formula & space group & functional & result \\
\hline
monoclinic NiRu$_3$As$_6$P$_2$ & P2/m & r²SCAN & Drude plasma frequency 2.48 eV; √⟨v_F²⟩ 3.06 ×10⁵ m/s; λ × ρ$_0$ 29.4 ×10⁻¹⁶ Ω m²; minimum plasma energy ħω_p 1.59 eV; highest plasma frequency ω$_p$ in any direction 3.32 eV; ρλ product along the best axis 19.9 ×10⁻¹⁶ Ω m² \\
hexagonal CaGa$_4$Al & P6/mmm & r²SCAN & Drude plasma frequency 7.57 eV; √⟨v_F²⟩ 11.2 ×10⁵ m/s; λ × ρ$_0$ 10.2 ×10⁻¹⁶ Ω m²; minimum plasma energy ħω_p 5.12 eV; highest plasma frequency ω$_p$ in any direction 8.54 eV; ρλ product along the best axis 8.43 ×10⁻¹⁶ Ω m² \\
tetragonal Rh$_2$CuSi & P4/mmm & r²SCAN & Drude plasma frequency 5.06 eV; √⟨v_F²⟩ 5.76 ×10⁵ m/s; λ × ρ$_0$ 12.3 ×10⁻¹⁶ Ω m²; minimum plasma energy ħω_p 4.40 eV; highest plasma frequency ω$_p$ in any direction 5.37 eV; ρλ product along the best axis 11.0 ×10⁻¹⁶ Ω m² \\
monoclinic Mg$_2$Pd$_4$Pt$_3$ & C2/m & r²SCAN & Drude plasma frequency 3.07 eV; √⟨v_F²⟩ 2.57 ×10⁵ m/s; λ × ρ$_0$ 16.5 ×10⁻¹⁶ Ω m²; minimum plasma energy ħω_p 2.73 eV; highest plasma frequency ω$_p$ in any direction 3.55 eV; ρλ product along the best axis 13.7 ×10⁻¹⁶ Ω m² \\
tetragonal VNi$_4$Pd$_3$ & I4/mmm & r²SCAN & Drude plasma frequency 3.54 eV; √⟨v_F²⟩ 2.69 ×10⁵ m/s; λ × ρ$_0$ 13.1 ×10⁻¹⁶ Ω m²; minimum plasma energy ħω_p 3.11 eV; highest plasma frequency ω$_p$ in any direction 3.74 eV; ρλ product along the best axis 12.2 ×10⁻¹⁶ Ω m² \\
monoclinic Tb$_2$Pt$_9$Ge$_3$ & C2/c & r²SCAN & Drude plasma frequency 1.90 eV; √⟨v_F²⟩ 2.61 ×10⁵ m/s; λ × ρ$_0$ 39.7 ×10⁻¹⁶ Ω m²; minimum plasma energy ħω_p 1.48 eV; highest plasma frequency ω$_p$ in any direction 2.12 eV; ρλ product along the best axis 33.1 ×10⁻¹⁶ Ω m² \\
monoclinic Y$_4$Co$_2$Zn$_3$ & P2/m & r²SCAN & Drude plasma frequency 3.06 eV; √⟨v_F²⟩ 3.57 ×10⁵ m/s; λ × ρ$_0$ 20.9 ×10⁻¹⁶ Ω m²; minimum plasma energy ħω_p 2.57 eV; highest plasma frequency ω$_p$ in any direction 3.54 eV; ρλ product along the best axis 16.6 ×10⁻¹⁶ Ω m² \\
rhombohedral In$_5$Sn & R32 & r²SCAN & Drude plasma frequency 8.92 eV; √⟨v_F²⟩ 13.1 ×10⁵ m/s; λ × ρ$_0$ 8.39 ×10⁻¹⁶ Ω m²; minimum plasma energy ħω_p 8.18 eV; highest plasma frequency ω$_p$ in any direction 9.27 eV; ρλ product along the best axis 7.99 ×10⁻¹⁶ Ω m² \\
rhombohedral BiHfTe & R$\bar{3}$m & r2SCAN+rVV10 & Drude plasma frequency 4.12 eV; √⟨v_F²⟩ 6.62 ×10⁵ m/s; λ × ρ$_0$ 20.1 ×10⁻¹⁶ Ω m²; minimum plasma energy ħω_p 1.87 eV; highest plasma frequency ω$_p$ in any direction 4.87 eV; ρλ product along the best axis 14.6 ×10⁻¹⁶ Ω m² \\
orthorhombic Ni$_5$RuRh$_6$ & Cmmm & r²SCAN & Drude plasma frequency 4.85 eV; √⟨v_F²⟩ 3.39 ×10⁵ m/s; λ × ρ$_0$ 7.72 ×10⁻¹⁶ Ω m²; minimum plasma energy ħω_p 4.54 eV; highest plasma frequency ω$_p$ in any direction 5.09 eV; ρλ product along the best axis 7.17 ×10⁻¹⁶ Ω m² \\
hexagonal Sc$_3$RuAl$_3$Ge$_2$ & P$\bar{6}$2m & r²SCAN & Drude plasma frequency 1.94 eV; √⟨v_F²⟩ 3.36 ×10⁵ m/s; λ × ρ$_0$ 44.7 ×10⁻¹⁶ Ω m²; minimum plasma energy ħω_p 1.66 eV; highest plasma frequency ω$_p$ in any direction 2.41 eV; ρλ product along the best axis 29.0 ×10⁻¹⁶ Ω m² \\
Ti3Fe2Be & P4/mmm & r²SCAN & Drude plasma frequency 2.00 eV; √⟨v_F²⟩ 3.71 ×10⁵ m/s; λ × ρ$_0$ 49.2 ×10⁻¹⁶ Ω m²; minimum plasma energy ħω_p 1.99 eV; highest plasma frequency ω$_p$ in any direction 2.00 eV; ρλ product along the best axis 46.9 ×10⁻¹⁶ Ω m² \\
rhombohedral Ti$_2$MnFe$_3$ & R$\bar{3}$m & r²SCAN & Drude plasma frequency 3.46 eV; √⟨v_F²⟩ 3.94 ×10⁵ m/s; λ × ρ$_0$ 17.3 ×10⁻¹⁶ Ω m²; minimum plasma energy ħω_p 3.24 eV; highest plasma frequency ω$_p$ in any direction 3.57 eV; ρλ product along the best axis 16.2 ×10⁻¹⁶ Ω m² \\
delta-Ni$_2$Al$_3$ & P$\bar{3}$m1 & r²SCAN & Drude plasma frequency 5.36 eV; √⟨v_F²⟩ 7.95 ×10⁵ m/s; λ × ρ$_0$ 14.3 ×10⁻¹⁶ Ω m²; minimum plasma energy ħω_p 4.46 eV; highest plasma frequency ω$_p$ in any direction 5.75 eV; ρλ product along the best axis 12.4 ×10⁻¹⁶ Ω m² \\
orthorhombic Ba$_4$In$_3$Ge & Pmm2 & r²SCAN & Drude plasma frequency 0.52 eV; √⟨v_F²⟩ 1.63 ×10⁵ m/s; λ × ρ$_0$ 369 ×10⁻¹⁶ Ω m²; minimum plasma energy ħω_p 0.32 eV; highest plasma frequency ω$_p$ in any direction 0.73 eV; ρλ product along the best axis 228 ×10⁻¹⁶ Ω m² \\
Sc4GeAsS2 & P2/m & r²SCAN & Drude plasma frequency 3.90 eV; √⟨v_F²⟩ 6.87 ×10⁵ m/s; λ × ρ$_0$ 22.3 ×10⁻¹⁶ Ω m²; minimum plasma energy ħω_p 3.88 eV; highest plasma frequency ω$_p$ in any direction 3.93 eV; ρλ product along the best axis 21.9 ×10⁻¹⁶ Ω m² \\
trigonal Mn$_2$ScO$_6$ & P$\bar{3}$1m & r2SCAN+U & Drude plasma frequency 1.11 eV; √⟨v_F²⟩ 0.70 ×10⁵ m/s; λ × ρ$_0$ 31.0 ×10⁻¹⁶ Ω m²; minimum plasma energy ħω_p 1.05 eV; highest plasma frequency ω$_p$ in any direction 1.21 eV; ρλ product along the best axis 27.4 ×10⁻¹⁶ Ω m² \\
trigonal Ti$_2$Ru$_4$Ga$_3$ & P$\bar{3}$m1 & r²SCAN & Drude plasma frequency 2.67 eV; √⟨v_F²⟩ 3.94 ×10⁵ m/s; λ × ρ$_0$ 28.8 ×10⁻¹⁶ Ω m²; minimum plasma energy ħω_p 2.61 eV; highest plasma frequency ω$_p$ in any direction 2.78 eV; ρλ product along the best axis 25.5 ×10⁻¹⁶ Ω m² \\
hexagonal Zr$_2$Ni$_{12}$P$_7$ & P$\bar{6}$ & r²SCAN & Drude plasma frequency 1.55 eV; √⟨v_F²⟩ 1.77 ×10⁵ m/s; λ × ρ$_0$ 39.8 ×10⁻¹⁶ Ω m²; minimum plasma energy ħω_p 1.25 eV; highest plasma frequency ω$_p$ in any direction 2.02 eV; ρλ product along the best axis 23.8 ×10⁻¹⁶ Ω m² \\
triclinic Ti$_4$V$_2$Mo$_5$ & P$\bar{1}$ & r²SCAN & Drude plasma frequency 3.33 eV; √⟨v_F²⟩ 2.60 ×10⁵ m/s; λ × ρ$_0$ 12.8 ×10⁻¹⁶ Ω m²; minimum plasma energy ħω_p 2.66 eV; highest plasma frequency ω$_p$ in any direction 4.13 eV; ρλ product along the best axis 8.62 ×10⁻¹⁶ Ω m² \\
rhombohedral Ca$_3$Mg$_7$Cu$_2$ & R$\bar{3}$m & r²SCAN & Drude plasma frequency 4.80 eV; √⟨v_F²⟩ 6.37 ×10⁵ m/s; λ × ρ$_0$ 14.8 ×10⁻¹⁶ Ω m²; minimum plasma energy ħω_p 4.35 eV; highest plasma frequency ω$_p$ in any direction 5.58 eV; ρλ product along the best axis 11.6 ×10⁻¹⁶ Ω m² \\
Rh2MnGa & P4/mmm & r²SCAN & Drude plasma frequency 3.28 eV; √⟨v_F²⟩ 3.85 ×10⁵ m/s; λ × ρ$_0$ 19.1 ×10⁻¹⁶ Ω m²; minimum plasma energy ħω_p 2.74 eV; highest plasma frequency ω$_p$ in any direction 4.15 eV; ρλ product along the best axis 12.0 ×10⁻¹⁶ Ω m² \\
cubic Ce$_3$In & Pm$\bar{3}$m & r²SCAN & Drude plasma frequency 1.79 eV; √⟨v_F²⟩ 1.29 ×10⁵ m/s; λ × ρ$_0$ 28.9 ×10⁻¹⁶ Ω m²; current spin polarization -53 % \\
Mo5Si3 & P63/mcm & r²SCAN & Drude plasma frequency 3.25 eV; √⟨v_F²⟩ 2.72 ×10⁵ m/s; λ × ρ$_0$ 13.4 ×10⁻¹⁶ Ω m²; minimum plasma energy ħω_p 2.85 eV; highest plasma frequency ω$_p$ in any direction 3.94 eV; ρλ product along the best axis 9.91 ×10⁻¹⁶ Ω m² \\